First-principles data

At the DFT-HSE06 level, N_O–Ta_Zr in m-ZrO2 (charge -1, spin 1/2, on the O site with 4 Zr at a mean 2.21 Å, about C1 symmetry, nucleus: Zr with 7 O at 2.05 to 2.29 Å, 3.48 Å from the atom with the most spin) (remark: hardly checked against measurements for such a metal; the isotropic part is numerically unsure by about 3 MHz; the isotropic part lacks core polarization) shows an isotropic component of the ⁹¹Zr hyperfine tensor of -9.37 MHz. According to DFT-HSE06, Al on Hf's site next to F on O's site in HfZrO4 (Pc) (polar orthorhombic phase, Hf and Zr in alternate (001) planes, charge -1, spin 1/2, on the O site with 2 Hf and 1 Zr at a mean 2.11 Å, about C1 symmetry, nucleus: Zr with 7 O at 2.07 to 2.26 Å, 3.52 Å from the atom with the most spin) (remark: hardly checked against measurements for such a metal; much of the isotropic part may be the PAW potential's error; the isotropic part is numerically unsure by about 3 MHz; the orbital term is left out, and may be large; the isotropic part lacks core polarization) has an isotropic component of the ⁹¹Zr hyperfine tensor of -17.3 MHz.